Simulation summary

According to HSE06 hybrid DFT, C on O's site next to Fe on Ga's site in beta-Ga2O3 (C2/m) (charge +3, spin 2, on the Ga site with 6 O at a mean 2.00 Å and the O site with 3 Ga at a mean 1.87 Å, about Cs symmetry, nucleus: O with 3 Ga at 1.87 to 2.09 Å and 1 Fe at 2.15 Å, 2.15 Å from the atom with the most spin) has a principal ¹⁷O hyperfine value (smallest in size) of -7.81 MHz, a principal ¹⁷O hyperfine value (middle in size) of -9.13 MHz, a principal ¹⁷O hyperfine value (largest in size) of -16.6 MHz and a core-polarization part of the isotropic ¹⁷O hyperfine coupling of 1.86 MHz.

According to HSE06 hybrid DFT, Y on Hf's site next to Zr on Hf's site in HfO2 (Pca21) (charge +1, spin 1, about C1 symmetry, nucleus: O with 3 Hf at 2.13 to 2.27 Å and 1 O at 2.34 Å, with the most spin) (remark: the electron may be partly the host's own) has a principal ¹⁷O hyperfine value (smallest in size) of 17.1 MHz, a principal ¹⁷O hyperfine value (middle in size) of 19.3 MHz, a principal ¹⁷O hyperfine value (largest in size) of -119 MHz and a core-polarization part of the isotropic ¹⁷O hyperfine coupling of 39.9 MHz.

At the HSE06 hybrid DFT level, Si(Al)–V(O) in theta-Al2O3 (C2/m) (charge 0, spin 1/2, on the Al site with 4 O at a mean 1.77 Å and the O site with 3 Al at a mean 1.79 Å, about C1 symmetry, nucleus: O with 4 Al at 1.79 to 2.01 Å, 2.01 Å from the atom with the most spin) shows a principal ¹⁷O hyperfine value (smallest in size) of -46.2 MHz, a principal ¹⁷O hyperfine value (middle in size) of -46.4 MHz, a principal ¹⁷O hyperfine value (largest in size) of -62.2 MHz and a core-polarization part of the isotropic ¹⁷O hyperfine coupling of 3.37 MHz.

At the HSE06 hybrid DFT level, Cl(O)–La(Zr) in monoclinic ZrO2 (charge -1, spin 1/2, on the O site with 3 Zr at a mean 2.09 Å, about C1 symmetry, nucleus: O with 4 Zr at 2.11 to 2.38 Å, 2.13 Å from the atom with the most spin) shows a principal ¹⁷O hyperfine value (smallest in size) of 6.69 MHz, a principal ¹⁷O hyperfine value (middle in size) of -9.55 MHz, a principal ¹⁷O hyperfine value (largest in size) of 10.1 MHz and a core-polarization part of the isotropic ¹⁷O hyperfine coupling of 2.15 MHz.

At the HSE06 hybrid DFT level, Al(Si)–Sn(Si) in alpha-quartz SiO2 (charge 0, spin 1/2, about C1 symmetry, nucleus: O with 1 Al at 1.82 Å and 1 Sn at 1.98 Å, with the most spin) (remark: HSE06, which gave the structure, may spread the hole too far) shows a principal ¹⁷O hyperfine value (smallest in size) of 69.9 MHz, a principal ¹⁷O hyperfine value (middle in size) of 74.2 MHz, a principal ¹⁷O hyperfine value (largest in size) of -268 MHz and a core-polarization part of the isotropic ¹⁷O hyperfine coupling of 97.0 MHz.